According to ωB97X-D3(BJ), the prereaction complex for gas-phase formation of Pt(CH<sub>3</sub>O)F<sub>5</sub> and HF from PtF<sub>6</sub> and CH<sub>3</sub>OH by protonolysis (triplet) has a H-F distance (bond that the reaction forms) of 1.11 Å and a H-F Mayer bond order (bond that the reaction forms) of 0.56. According to ωB97X-D3(BJ), the reactant complex of the gas-phase protolysis GaF3 + (CH3)3CNH2 → Ga((CH3)3CNH)F2 + HF (singlet) has a H-F distance (bond that the reaction forms) of 2.68 Å and a H-F Mayer bond order (bond that the reaction forms) of 0.00. At the ωB97X-D3(BJ) level, the IrF<sub>6</sub> + CH<sub>3</sub>CH<sub>2</sub>OH → Ir(CH<sub>3</sub>CH<sub>2</sub>O)F<sub>5</sub> + HF protolysis transition state in the gas phase (quartet path) shows a H-F distance (forming bond) of 0.94 Å and a H-F Mayer bond order (forming bond) of 0.90. According to ωB97X-D3(BJ), the gas-phase silylation ZrF4 + SiHCl3 → Zr(SiCl3)F3 + HF has a H-F distance (new bond in the second product) of 0.93 Å and a H-F Mayer bond order (new bond in the second product) of 0.97.